We ran LAK on r2SCAN geometries on an O atom (bonded to 1 In and 2 Ga at 1.85 to 2.21 Å) in low-density a-InGaZnO4 model with ρ = 5.53 g·cm⁻³ (melt-quench model no. 3, without defects) (remark: such values missed their lab check; a learned potential made the glass) and found that its ¹⁷O quadrupole coupling constant (C_Q) is 4.02 MHz.